Simulation summary

Al3NiIrRu [P4mm]
functional: DFT-LDA
formation energy: -0.78 eV/atom

MoNb [Cmme]
functional: MACE-MPA-0 (machine-learned potential)
formation energy: -0.06 eV/atom